Task: estimate the r²SCAN result for InAl2As2Sb [Imm2] (-2% uniaxial strain along [001]).
Answer: a 4.240 Å, unit-cell edge length b 4.269 Å, lattice constant c 17.56 Å, theoretical density 4.602 g/cm³, mean nearest-neighbour (NN) spacing 2.539 Å and minimum first-shell coordination distance d$_{min}$ of In 2.632 Å

Q: What does GGA-PBE give for rhombohedral cesium trichlorogermanate [#160] (under biaxial strain of +1.5% in the (0001) plane)?
A: The a is 7.856 Å, the lattice constant c is 9.583 Å, the theoretical density is 3.033 g/cm³, the mean nearest-neighbour (NN) spacing is 2.709 Å, the minimum first-shell coordination distance d$_{min}$ of Cs is 3.919 Å and the maximum distance from Cs to its first-shell neighbors is 3.938 Å.
As measured, unstrained CsGeCl3 (hexagonal) has a density of 3.15 g/cm³ (298 K).